Simulation summary

- B3 beryllium telluride, uniaxial strain ∥ [001]: +1%: vdW-DF3-opt2 strain energy per atom 0.375 meV per atom, uniaxial stress (+ tensile, − compressive) 0.791 GPa
- Hg2ZnSeTe2 (Imm2, No. 44), uniaxial strain ∥ [100]: -1.2%: Stillinger-Weber (force field) strain energy per atom 0.399 meV per atom, uniaxial stress (+ tensile, − compressive) -0.346 GPa
- In5As3SO2 (Pmm2, No. 25), uniaxial strain ∥ [100]: +0.8%: r2SCAN strain energy per atom 0.409 meV per atom, uniaxial stress (+ tensile, − compressive) 0.620 GPa
- Li2TlAsI6 (R-3, No. 148), uniaxial strain ∥ [0001]: -1%: optB88-vdW strain energy per atom 0.109 meV per atom, uniaxial stress (+ tensile, − compressive) -0.106 GPa